Simulation summary

When Al on Ga's site next to Fe on Ga's site in wurtzite GaN [P63mc] (charge 0, spin 5/2, about C1 symmetry, nucleus: Ga with 4 N at 1.94 to 1.95 Å, 3.18 Å from the atom with the most spin, the higher in isotropic coupling's size of 2 such) is calculated with r2SCAN on HSE06 geometries (remark: the isotropic part lacks core polarization; in a test radical the isotropic part was over 25% off the all-electron value), the Fermi contact term for ⁶⁹Ga is 7.54 MHz and the dipolar hyperfine coupling T(⁶⁹Ga) (A∥ = A$_{iso}$ + 2T) is 0.99 MHz.
When Se on O's site in beta-Ga2O3 [C2/m] (charge +3, spin 1/2, on the O site with 3 Ga at a mean 1.91 Å, about C1 symmetry, nucleus: Ga with 4 O at 1.81 to 1.89 Å, 3.1 Å from the atom with the most spin) is calculated with HSE06 (remark: this charge is never the stable one; the isotropic part lacks core polarization), the Fermi contact term for ⁶⁹Ga is -22.3 MHz and the dipolar hyperfine coupling T(⁶⁹Ga) (A∥ = A$_{iso}$ + 2T) is 0.41 MHz.
We ran r2SCAN on HSE06 geometries on Ti$_\text{i}$ in zincblende GaAs (charge +1, spin 3/2, about Td symmetry, nucleus: Ga with 4 As at 2.45 to 2.46 Å, 4.71 Å from the atom with the most spin, mean of 12 alike) (remark: the isotropic part lacks core polarization; in a test radical the isotropic part was over 25% off the all-electron value) and found that its Fermi contact term for ⁶⁹Ga is 10.4 MHz and its dipolar hyperfine coupling T(⁶⁹Ga) (A∥ = A$_{iso}$ + 2T) is 0.30 MHz.